Calculated properties

β-CaGe₂ (r2SCAN structure) was studied in HSE06, where its (ρ₀λ)_a, constant mean free path equals 98.7 ×10⁻¹⁶ Ω m², its c-axis ρ₀λ figure of merit in the constant-mean-free-path approximation equals 126 ×10⁻¹⁶ Ω m² and its ρλ product (constant mean free path, from the direction-averaged conductivity) equals 106 ×10⁻¹⁶ Ω m². Within PBEsol, ScNi₂In (Fm3̄m, No. 225) (remark: not checked against measurements) is found to have a product of bulk resistivity and electron mean free path, ρ₀λ, for constant mean free path of 9.07 ×10⁻¹⁶ Ω m². MgNi₆Si₆ (P6/mmm, No. 191) (r2SCAN structure) was studied in HSE06, where its (ρ₀λ)_a, constant mean free path equals 24.0 ×10⁻¹⁶ Ω m², its c-axis ρ₀λ figure of merit in the constant-mean-free-path approximation equals 8.42 ×10⁻¹⁶ Ω m² and its ρλ product (constant mean free path, from the direction-averaged conductivity) equals 14.8 ×10⁻¹⁶ Ω m². Within PBEsol, BaRhIn2 (Cmcm) (r2SCAN structure, axes a < c < b) is found to have a (ρ₀λ)_a, constant mean free path of 15.5 ×10⁻¹⁶ Ω m², a ρ₀λ product along b (constant mean free path approximation) of 27.5 ×10⁻¹⁶ Ω m², a c-axis ρ₀λ figure of merit in the constant-mean-free-path approximation of 18.4 ×10⁻¹⁶ Ω m² and a ρλ product (constant mean free path, from the direction-averaged conductivity) of 19.3 ×10⁻¹⁶ Ω m². Within r2SCAN with spin–orbit coupling, LuPtGa (Pnma) (r2SCAN structure, axes b < a < c) is found to have a (ρ₀λ)_a, constant mean free path of 11.6 ×10⁻¹⁶ Ω m², a ρ₀λ product along b (constant mean free path approximation) of 14.4 ×10⁻¹⁶ Ω m², a c-axis ρ₀λ figure of merit in the constant-mean-free-path approximation of 29.1 ×10⁻¹⁶ Ω m² and a ρλ product (constant mean free path, from the direction-averaged conductivity) of 15.8 ×10⁻¹⁶ Ω m². h-ZrRuP (P-62m) (r2SCAN structure) was studied in PBEsol, where its (ρ₀λ)_a, constant mean free path equals 32.5 ×10⁻¹⁶ Ω m², its c-axis ρ₀λ figure of merit in the constant-mean-free-path approximation equals 7.53 ×10⁻¹⁶ Ω m² and its ρλ product (constant mean free path, from the direction-averaged conductivity) equals 15.4 ×10⁻¹⁶ Ω m². SrPdIn₄ (Cmcm, No. 63) (r2SCAN structure, axes a < c < b) was studied in r2SCAN with spin–orbit coupling, where its (ρ₀λ)_a, constant mean free path equals 13.1 ×10⁻¹⁶ Ω m², its ρ₀λ product along b (constant mean free path approximation) equals 22.3 ×10⁻¹⁶ Ω m², its c-axis ρ₀λ figure of merit in the constant-mean-free-path approximation equals 19.4 ×10⁻¹⁶ Ω m² and its ρλ product (constant mean free path, from the direction-averaged conductivity) equals 17.4 ×10⁻¹⁶ Ω m². Within LAK, Heusler Pd₂ZrAl (Fm3̄m, No. 225) (r2SCAN structure) (remark: the lattice has imaginary phonons at 295 K in one or more functionals) is found to have a product of bulk resistivity and electron mean free path, ρ₀λ, for constant mean free path of 11.6 ×10⁻¹⁶ Ω m². Within r2SCAN with spin–orbit coupling, MoSn₂ (P6₂22, No. 180) (r2SCAN structure) is found to have a (ρ₀λ)_a, constant mean free path of 24.1 ×10⁻¹⁶ Ω m², a c-axis ρ₀λ figure of merit in the constant-mean-free-path approximation of 62.3 ×10⁻¹⁶ Ω m² and a ρλ product (constant mean free path, from the direction-averaged conductivity) of 30.3 ×10⁻¹⁶ Ω m². Within PBEsol, beta-LiSn (I4₁/amd, No. 141) (r2SCAN structure) is found to have a (ρ₀λ)_a, constant mean free path of 20.2 ×10⁻¹⁶ Ω m², a c-axis ρ₀λ figure of merit in the constant-mean-free-path approximation of 20.0 ×10⁻¹⁶ Ω m² and a ρλ product (constant mean free path, from the direction-averaged conductivity) of 20.1 ×10⁻¹⁶ Ω m². Within PBEsol, Au₃In (Pmmn, No. 59) (with the a axis shorter than b) (remark: not checked against measurements) is found to have a (ρ₀λ)_a, constant mean free path of 8.25 ×10⁻¹⁶ Ω m², a ρ₀λ product along b (constant mean free path approximation) of 9.31 ×10⁻¹⁶ Ω m², a c-axis ρ₀λ figure of merit in the constant-mean-free-path approximation of 10.9 ×10⁻¹⁶ Ω m² and a directionally averaged resistivity–mean free path product, constant-λ approximation of 9.36 ×10⁻¹⁶ Ω m². Ta₆Ga₅ (P6₃/mmc, No. 194) (r2SCAN structure) was studied in HSE06, where its (ρ₀λ)_a, constant mean free path equals 23.7 ×10⁻¹⁶ Ω m², its c-axis ρ₀λ figure of merit in the constant-mean-free-path approximation equals 18.7 ×10⁻¹⁶ Ω m² and its ρλ product (constant mean free path, from the direction-averaged conductivity) equals 21.8 ×10⁻¹⁶ Ω m².